Al2ScYN4 [P4mm] by SCAN (remark: doubtful: it includes the strain energy of another functional's geometry) → formation energy from the elements -1.5 eV/atom
Nb3VN4 [P-6m2] by DFT (LDA) (remark: doubtful: it includes the strain energy of another functional's geometry) → formation energy from the elements -1.5 eV/atom
ordered Ta0.5Nb0.5Mo [P4/mmm] by PET-OMAD-S (machine-learned potential) → formation energy from the elements -0.1 eV/atom
HgCu2I4 [P-42m] by PET-OMat-S+D3(BJ) (machine-learned potential) → formation energy from the elements -0.4 eV/atom
Sn2CuPd [P-3m1] by MACE-MPA-0 (machine-learned potential) → formation energy from the elements -0.3 eV/atom
GaCuNi [P3m1] by DFT (LDA) → formation energy from the elements 0.0 eV/atom
ScCaGeH [P-6m2] by DFT (LDA) → formation energy from the elements -0.6 eV/atom
Al5NbTaTi [P4/mmm] by DFT-PBEsol → formation energy from the elements -0.3 eV/atom
RbS3Cl [R3m] by DFT-r2SCAN (remark: doubtful) → formation energy from the elements -0.5 eV/atom
CsN2 [I4/mmm] by DFT-PBEsol → formation energy from the elements -0.2 eV/atom
SnCuAuPd2 [P3m1] by PET-MAD-S 1.6 (machine-learned potential) → formation energy from the elements -0.1 eV/atom
Al2RhTi [P4/mmm] by DFT-PBE → formation energy from the elements -0.6 eV/atom